[LDA] AlGa3NP3 in Pmm2, No. 25: volume = 17.3 Å³ per atom